[r2SCAN+rVV10] cesium neodymium protactinium sulfide Cs2Nd2PaS6 in C2/m: magnetic moment at the protactinium sites with 4f moments omitted = 0.89 μ_B
[r2SCAN+U] pyrochlore Tm2Mn2O7: magnetic moment at the manganese sites with 4f moments omitted = 2.69 μ_B